According to DFT-HSE06, Al₂InSc₃N₆ (space group P3̄m1) has a computed energy gap of 2.3 eV. At the DFT-HSE06 level, Zr2InN (space group P63/mmc) (+0.75% uniaxial strain along [0001]) (remark: without LO-TO splitting) shows a highest-frequency Γ mode without LO–TO splitting of 528 cm⁻¹. According to DFT-HSE06, LiCdP (space group R-3m) has a computed lowest direct bandgap of 1.575 eV. As measured, LiCdP (half-Heusler, F-43m) has a band gap of 1.3 eV. At the DFT-r2SCAN level, AlGaNbTi (space group Pmmm) (biaxial ε_∥ = -1%, (100) plane) shows a distance from aluminum to the furthest atom in its first coordination sphere of 2.832 Å and a lattice strain Δd/d_0 of the (100) planes of 1.337 %.